Relaxed structures from a DFT study of interstitial Li at the As core of the Lomer edge dislocation in GaAs (F-43m)

They can include metastable forms and reference structures, such as a clean host or a free molecule. Learned potentials proposed many of the starting structures, and made any amorphous part.

The defect in the dipole's cell (As280Ga280Li, charge +1), relaxed in r2SCAN:
561
Lattice="19.9079 -20.1493 -2.0116 19.9108 20.1493 1.9971 0 0 16.0337" pbc="T T T"
Ga 19.961 -18.01 -0.007
As 22.047 -16.567 -0.008
As 18.082 -16.514 -0.007
Ga 20.444 -12.25 -0.008
Ga 24.433 -12.285 -0.009
Ga 16.555 -12.136 -0.005
Ga 12.631 -11.898 -0.007
As 26.511 -10.885 -0.01
As 18.537 -10.751 -0.007
As 22.455 -10.813 -0.009
As 10.596 -10.652 -0.004
As 14.659 -10.658 -0.006
Ga 8.631 -6.668 -0.003
Ga 12.597 -6.665 -0.006
Ga 16.498 -6.558 -0.006
Ga 20.366 -6.474 -0.008
Ga 24.374 -6.471 -0.01
Ga 28.464 -6.383 -0.011
Ga 32.584 -6.382 -0.012
As 10.613 -5.358 -0.004
As 6.726 -5.221 -0.003
As 14.504 -5.22 -0.005
As 18.355 -5.034 -0.007
As 22.316 -5.028 -0.009
As 26.353 -4.978 -0.011
As 34.696 -4.978 -0.013
As 30.524 -4.859 -0.013
Ga 9.399 -1.236 -0.004
Ga 11.833 -1.236 -0.004
Ga 5.557 -0.822 -0.001
Ga 15.675 -0.82 -0.007
Ga 1.548 -0.745 -0.001
Ga 19.687 -0.743 -0.007
Ga 23.719 -0.702 -0.009
Ga 37.336 -0.708 -0.016
Ga 27.802 -0.636 -0.013
Ga 33.239 -0.635 -0.008
As 19.56 -19.407 1.999
Ga 18.304 -15.101 2.003
Ga 22.263 -15.144 1.997
As 20.334 -13.674 1.997
As 24.348 -13.738 1.995
As 16.493 -13.512 2
Ga 18.533 -9.357 1.999
Ga 22.454 -9.367 1.995
Ga 26.499 -9.396 1.994
Ga 10.612 -9.313 2.006
Ga 14.628 -9.315 2.004
As 8.6 -8.01 2.002
As 12.623 -8.008 2
As 16.582 -7.927 2
As 20.471 -7.898 1.997
As 24.463 -7.93 1.994
As 28.51 -7.878 1.993
Ga 10.615 -4.026 2.001
Ga 6.846 -3.861 2.001
Ga 14.386 -3.859 2
Ga 18.157 -3.622 1.997
Ga 22.125 -3.597 1.996
Ga 26.212 -3.526 1.994
Ga 34.837 -3.527 1.992
Ga 30.518 -3.371 1.992
As 8.791 -2.509 2
As 12.439 -2.511 2
As 5.122 -2.212 2.003
As 16.11 -2.211 1.998
As 20.046 -2.147 1.997
As 24.054 -2.119 1.995
As 36.997 -2.12 1.991
As 28.216 -2.029 1.993
As 32.83 -2.033 1.993
Ga 8.186 1.91 2.002
Ga 13.048 1.91 1.999
Ga 4.059 2.096 2.004
Ga 17.176 2.098 1.997
Ga 21.185 2.143 1.996
Ga 35.978 2.149 1.992
Ga 25.115 2.201 1.996
Ga 28.739 2.606 1.996
Ga 32.246 2.655 1.991
As 10.616 3.107 2
As 6.242 3.467 2.002
As 14.991 3.467 1.999
As 19.095 3.583 1.997
As 23.062 3.636 1.997
As 26.762 3.928 1.994
As 34.324 3.894 1.993
As 30.45 4.247 1.991
Li 32.506 5.505 1.991
Ga 8.601 7.717 2.001
Ga 12.634 7.717 1.999
Ga 16.71 7.864 1.998
Ga 20.701 7.898 1.997
Ga 24.592 8.007 1.995
Ga 28.501 8.177 1.995
As 10.617 9.242 2
As 14.63 9.264 1.999
As 18.688 9.335 1.998
As 22.608 9.395 1.995
As 26.497 9.474 1.995
Ga 24.645 13.587 1.995
Ga 16.768 13.677 1.999
Ga 20.776 13.672 1.997
As 18.826 15.121 1.998
As 22.787 15.112 1.996
Ga 19.96 -18.007 4.003
As 22.048 -16.566 4.001
As 18.082 -16.514 4.005
Ga 24.433 -12.285 3.999
Ga 20.444 -12.25 4.002
Ga 16.554 -12.138 4.011
As 26.511 -10.885 3.998
As 18.537 -10.752 4.003
As 22.455 -10.813 3.999
As 10.603 -10.665 4.004
As 14.648 -10.672 4.003
Ga 8.631 -6.668 4.008
Ga 12.597 -6.666 4.006
Ga 16.498 -6.558 4.005
Ga 20.366 -6.474 4.001
Ga 24.374 -6.471 3.999
Ga 28.464 -6.382 3.998
Ga 32.584 -6.382 3.996
As 10.613 -5.358 4.005
As 6.725 -5.221 4.006
As 14.504 -5.22 4.004
As 18.355 -5.034 4.002
As 22.317 -5.027 4
As 26.353 -4.978 3.999
As 34.696 -4.979 3.997
As 30.524 -4.858 3.998
Ga 9.399 -1.236 4.005
Ga 11.833 -1.236 4.005
Ga 5.558 -0.822 4.007
Ga 15.675 -0.82 4.002
Ga 1.548 -0.745 4.008
Ga 19.687 -0.743 4.002
Ga 23.72 -0.702 4
Ga 37.336 -0.708 3.998
Ga 27.802 -0.637 4
Ga 33.237 -0.635 3.994
As 7.752 0.531 4.006
As 13.48 0.531 4.003
As 3.681 0.695 4.008
As 17.552 0.696 4.001
As 21.582 0.744 4.001
As 25.617 0.815 4.001
As 35.436 0.809 4.004
As 29.281 1.324 4.013
As 31.77 1.334 4.003
Ga 10.617 4.632 4.004
Ga 6.405 4.909 4.006
Ga 14.829 4.909 4.003
Ga 18.881 5.007 4.002
Ga 22.844 5.051 4.001
Ga 26.67 5.301 4.002
Ga 34.409 5.305 4.038
Ga 30.497 5.58 4.024
As 8.582 6.213 4.005
As 12.651 6.213 4.004
As 16.793 6.411 4.003
As 20.81 6.475 4.001
As 24.66 6.629 3.998
As 28.501 6.845 4
As 32.537 6.868 4.026
Ga 10.617 10.745 4.004
Ga 14.643 10.753 4.003
Ga 18.689 10.78 4.002
Ga 22.611 10.789 4
Ga 26.511 10.82 4
As 16.679 12.218 4.003
As 20.671 12.249 4.001
As 24.561 12.219 3.999
As 12.631 12.272 4.004
Ga 22.986 16.524 4.001
Ga 19.019 16.55 4.002
As 21.097 18.001 4.001
Ga 12.629 -11.937 4.057
As 19.559 -19.406 6.006
Ga 18.3 -15.096 6.009
Ga 22.263 -15.143 6.005
As 20.333 -13.673 6.005
As 24.349 -13.738 6.003
As 16.482 -13.519 6.009
Ga 18.532 -9.357 6.007
Ga 22.454 -9.367 6.004
Ga 26.499 -9.396 6.002
Ga 10.612 -9.322 6.013
Ga 14.627 -9.324 6.012
As 8.602 -8.013 6.01
As 12.623 -8.013 6.007
As 16.58 -7.93 6.007
As 20.471 -7.898 6.005
As 24.463 -7.93 6.003
As 28.511 -7.877 6.002
Ga 10.615 -4.026 6.009
Ga 6.846 -3.86 6.01
Ga 14.386 -3.859 6.009
Ga 18.158 -3.622 6.006
Ga 22.125 -3.596 6.004
Ga 26.213 -3.525 6.003
Ga 34.836 -3.525 6.001
Ga 30.521 -3.366 6.001
As 8.791 -2.509 6.009
As 12.439 -2.511 6.009
As 5.122 -2.212 6.011
As 16.11 -2.211 6.006
As 20.046 -2.147 6.006
As 24.055 -2.119 6.005
As 36.996 -2.121 6.002
As 28.216 -2.029 6.005
As 32.831 -2.027 6.002
Ga 8.187 1.911 6.01
Ga 13.048 1.911 6.007
Ga 4.06 2.097 6.012
Ga 17.177 2.098 6.005
Ga 21.186 2.145 6.005
Ga 25.121 2.202 6.006
Ga 35.94 2.201 6.004
Ga 28.784 2.679 6.007
Ga 32.26 2.671 6.008
As 10.616 3.107 6.009
As 6.243 3.468 6.01
As 14.991 3.467 6.007
As 19.095 3.584 6.006
As 23.064 3.636 6.005
As 26.764 3.93 6.005
As 34.285 3.92 6.017
As 30.528 4.269 6.011
Ga 8.601 7.717 6.009
Ga 12.634 7.716 6.008
Ga 16.71 7.864 6.007
Ga 20.7 7.898 6.006
Ga 24.592 8.007 6.004
Ga 28.501 8.174 6.011
As 10.617 9.242 6.008
As 14.63 9.264 6.007
As 18.688 9.335 6.007
As 22.608 9.395 6.004
As 26.497 9.473 6.004
Ga 24.644 13.587 6.004
Ga 16.768 13.677 6.008
Ga 20.776 13.673 6.006
As 18.826 15.121 6.006
As 22.787 15.113 6.005
Ga 19.958 -18.005 8.01
As 22.048 -16.566 8.008
As 18.079 -16.514 8.01
Ga 24.434 -12.285 8.008
Ga 20.444 -12.249 8.009
Ga 16.55 -12.136 8.01
Ga 12.63 -11.97 8.013
As 26.512 -10.885 8.007
As 18.535 -10.753 8.01
As 22.455 -10.812 8.008
As 10.612 -10.672 8.012
As 14.639 -10.678 8.011
Ga 8.632 -6.67 8.014
Ga 12.597 -6.669 8.011
Ga 16.497 -6.56 8.011
Ga 20.366 -6.474 8.009
Ga 24.374 -6.47 8.007
Ga 28.466 -6.381 8.006
Ga 32.583 -6.381 8.005
As 10.614 -5.36 8.012
As 6.726 -5.222 8.014
As 14.503 -5.222 8.012
As 18.354 -5.036 8.009
As 22.317 -5.027 8.008
As 26.354 -4.978 8.007
As 34.696 -4.977 8.005
As 30.524 -4.856 8.006
Ga 9.399 -1.235 8.013
Ga 11.833 -1.235 8.013
Ga 5.557 -0.821 8.015
Ga 15.675 -0.819 8.01
Ga 1.547 -0.744 8.017
Ga 19.687 -0.742 8.01
Ga 23.72 -0.7 8.008
Ga 37.332 -0.701 8.005
Ga 27.808 -0.624 8.007
Ga 33.239 -0.626 8.005
As 7.752 0.531 8.015
As 13.48 0.531 8.011
As 3.68 0.695 8.017
As 17.552 0.696 8.009
As 21.582 0.745 8.009
As 25.617 0.816 8.009
As 35.435 0.815 8.004
As 29.278 1.339 8.008
As 31.767 1.336 8.008
Ga 10.617 4.632 8.013
Ga 6.405 4.91 8.015
Ga 14.83 4.909 8.011
Ga 18.881 5.007 8.01
Ga 22.845 5.052 8.009
Ga 26.671 5.304 8.009
Ga 34.381 5.307 8.013
Ga 30.518 5.58 8.012
As 8.583 6.213 8.014
As 12.651 6.213 8.012
As 16.794 6.411 8.011
As 20.811 6.476 8.01
As 24.66 6.63 8.008
As 28.509 6.836 8.009
As 32.535 6.828 8.014
Ga 10.617 10.745 8.013
Ga 14.643 10.753 8.012
Ga 18.688 10.78 8.011
Ga 22.611 10.789 8.008
Ga 26.511 10.819 8.009
As 16.679 12.218 8.012
As 20.671 12.249 8.01
As 24.561 12.218 8.008
As 12.631 12.272 8.012
Ga 22.986 16.525 8.009
Ga 19.018 16.551 8.011
As 21.097 18.001 8.01
As 19.56 -19.406 10.013
Ga 18.301 -15.096 10.011
Ga 22.263 -15.143 10.012
As 20.333 -13.673 10.012
As 24.349 -13.738 10.012
As 16.482 -13.52 10.011
Ga 18.532 -9.357 10.013
Ga 22.454 -9.367 10.012
Ga 26.499 -9.396 10.011
Ga 10.612 -9.322 10.012
Ga 14.628 -9.324 10.01
As 8.602 -8.013 10.017
As 12.623 -8.013 10.015
As 16.58 -7.93 10.015
As 20.472 -7.898 10.013
As 24.463 -7.93 10.011
As 28.511 -7.877 10.01
Ga 10.615 -4.026 10.016
Ga 6.846 -3.86 10.017
Ga 14.386 -3.859 10.015
Ga 18.158 -3.622 10.013
Ga 22.126 -3.596 10.012
Ga 26.215 -3.522 10.011
Ga 34.835 -3.523 10.009
Ga 30.522 -3.364 10.009
As 8.791 -2.509 10.016
As 12.439 -2.511 10.017
As 5.122 -2.212 10.019
As 16.11 -2.211 10.014
As 20.047 -2.147 10.013
As 24.055 -2.118 10.012
As 36.996 -2.119 10.008
As 28.218 -2.024 10.011
As 32.831 -2.026 10.009
Ga 8.187 1.911 10.019
Ga 13.048 1.911 10.015
Ga 4.059 2.098 10.021
Ga 17.176 2.099 10.014
Ga 21.186 2.145 10.013
Ga 25.121 2.204 10.013
Ga 35.932 2.204 10.007
Ga 28.786 2.679 10.011
Ga 32.26 2.678 10.009
As 10.616 3.106 10.017
As 6.243 3.468 10.019
As 14.991 3.467 10.016
As 19.095 3.584 10.014
As 23.064 3.636 10.013
As 26.765 3.93 10.011
As 34.284 3.927 10.009
As 30.524 4.272 10.009
Ga 8.601 7.717 10.018
Ga 12.634 7.717 10.016
Ga 16.71 7.864 10.015
Ga 20.7 7.899 10.014
Ga 24.592 8.008 10.012
Ga 28.505 8.175 10.01
As 10.617 9.242 10.017
As 14.63 9.264 10.016
As 18.688 9.336 10.015
As 22.608 9.396 10.012
As 26.499 9.472 10.011
Ga 24.644 13.588 10.012
Ga 16.768 13.678 10.016
Ga 20.776 13.673 10.014
As 18.826 15.121 10.015
As 22.787 15.113 10.013
Ga 19.96 -18.007 12.016
As 22.048 -16.566 12.016
As 18.081 -16.514 12.014
Ga 20.444 -12.25 12.016
Ga 24.433 -12.285 12.016
Ga 16.554 -12.138 12.009
Ga 12.628 -11.936 11.966
As 26.511 -10.885 12.015
As 18.536 -10.752 12.017
As 22.454 -10.813 12.016
As 10.602 -10.665 12.021
As 14.648 -10.671 12.019
Ga 8.63 -6.668 12.019
Ga 12.597 -6.666 12.017
Ga 16.498 -6.557 12.016
Ga 20.366 -6.474 12.016
Ga 24.374 -6.47 12.015
Ga 28.466 -6.381 12.014
Ga 32.584 -6.381 12.013
As 10.614 -5.359 12.02
As 6.725 -5.22 12.021
As 14.504 -5.22 12.019
As 18.355 -5.034 12.017
As 22.317 -5.027 12.017
As 26.354 -4.977 12.014
As 34.696 -4.977 12.013
As 30.525 -4.856 12.013
Ga 9.399 -1.236 12.021
Ga 11.833 -1.236 12.021
Ga 5.557 -0.821 12.024
Ga 15.675 -0.82 12.018
Ga 1.547 -0.744 12.024
Ga 19.687 -0.742 12.018
Ga 23.721 -0.7 12.016
Ga 37.333 -0.702 12.011
Ga 27.809 -0.625 12.014
Ga 33.239 -0.626 12.013
As 7.752 0.531 12.023
As 13.48 0.531 12.019
As 3.681 0.695 12.024
As 17.552 0.696 12.018
As 21.582 0.744 12.017
As 25.617 0.816 12.016
As 35.435 0.814 12.01
As 29.278 1.339 12.014
As 31.768 1.336 12.01
Ga 10.617 4.632 12.021
Ga 6.405 4.91 12.023
Ga 14.829 4.909 12.02
Ga 18.881 5.007 12.018
Ga 22.845 5.052 12.017
Ga 26.671 5.304 12.013
Ga 34.381 5.307 12.004
Ga 30.517 5.579 12.008
As 8.583 6.213 12.022
As 12.651 6.213 12.021
As 16.793 6.411 12.019
As 20.81 6.475 12.018
As 24.66 6.63 12.016
As 28.51 6.836 12.012
As 32.534 6.827 12.004
Ga 10.617 10.745 12.021
Ga 14.643 10.754 12.02
Ga 18.688 10.781 12.019
Ga 22.611 10.789 12.017
Ga 26.511 10.82 12.014
As 16.679 12.219 12.02
As 20.671 12.249 12.018
As 24.561 12.219 12.016
As 12.631 12.273 12.021
Ga 22.985 16.524 12.018
Ga 19.018 16.552 12.019
As 21.097 18.001 12.018
As 19.56 -19.406 14.021
Ga 18.304 -15.101 14.016
Ga 22.264 -15.144 14.021
As 20.334 -13.674 14.022
As 24.348 -13.738 14.02
As 16.495 -13.511 14.021
Ga 18.532 -9.357 14.021
Ga 22.454 -9.367 14.02
Ga 26.499 -9.396 14.019
Ga 10.611 -9.313 14.02
Ga 14.629 -9.315 14.018
As 8.6 -8.009 14.024
As 12.623 -8.008 14.023
As 16.583 -7.926 14.022
As 20.471 -7.898 14.021
As 24.463 -7.93 14.019
As 28.511 -7.877 14.018
Ga 10.615 -4.026 14.024
Ga 6.846 -3.861 14.026
Ga 14.386 -3.859 14.024
Ga 18.157 -3.622 14.021
Ga 22.125 -3.597 14.021
Ga 26.213 -3.525 14.018
Ga 34.835 -3.524 14.017
Ga 30.521 -3.366 14.018
As 8.791 -2.509 14.025
As 12.439 -2.511 14.025
As 5.122 -2.212 14.028
As 16.11 -2.211 14.022
As 20.046 -2.147 14.022
As 24.054 -2.119 14.02
As 36.996 -2.121 14.014
As 28.216 -2.029 14.016
As 32.831 -2.026 14.017
Ga 8.187 1.911 14.027
Ga 13.048 1.911 14.024
Ga 4.06 2.097 14.028
Ga 17.176 2.098 14.022
Ga 21.186 2.144 14.021
Ga 25.121 2.203 14.02
Ga 35.939 2.201 14.009
Ga 28.784 2.679 14.014
Ga 32.261 2.672 14.011
As 10.616 3.107 14.025
As 6.243 3.467 14.027
As 14.991 3.467 14.024
As 19.095 3.583 14.022
As 23.064 3.635 14.021
As 26.764 3.93 14.017
As 34.285 3.921 14.002
As 30.527 4.269 14.008
Ga 8.601 7.717 14.026
Ga 12.634 7.717 14.025
Ga 16.71 7.864 14.023
Ga 20.7 7.898 14.022
Ga 24.592 8.007 14.02
Ga 28.5 8.175 14.01
As 10.617 9.242 14.025
As 14.63 9.264 14.024
As 18.688 9.335 14.023
As 22.608 9.395 14.021
As 26.496 9.474 14.018
Ga 24.644 13.587 14.02
Ga 16.768 13.678 14.024
Ga 20.776 13.673 14.022
As 18.826 15.121 14.023
As 22.787 15.113 14.022
As 7.752 0.531 16.031
As 13.48 0.531 16.028
As 3.68 0.695 16.033
As 17.552 0.695 16.026
As 21.582 0.744 16.025
As 25.616 0.815 16.025
As 35.436 0.81 16.011
As 29.28 1.325 16.01
As 31.769 1.333 16.014
Ga 10.617 4.632 16.03
Ga 6.405 4.909 16.031
Ga 14.83 4.909 16.028
Ga 18.881 5.006 16.027
Ga 22.845 5.051 16.025
Ga 26.671 5.3 16.02
Ga 34.412 5.304 15.981
Ga 30.497 5.584 15.993
As 8.582 6.213 16.03
As 12.651 6.213 16.029
As 16.794 6.411 16.028
As 20.811 6.475 16.026
As 24.661 6.629 16.025
As 28.5 6.847 16.021
As 32.538 6.867 15.989
Ga 10.617 10.745 16.029
Ga 14.643 10.753 16.028
Ga 18.689 10.78 16.027
Ga 22.611 10.789 16.025
Ga 26.512 10.82 16.023
As 16.679 12.219 16.028
As 20.671 12.249 16.026
As 24.562 12.218 16.024
As 12.631 12.272 16.029
Ga 22.986 16.524 16.026
Ga 19.019 16.551 16.027
As 21.097 18.001 16.026
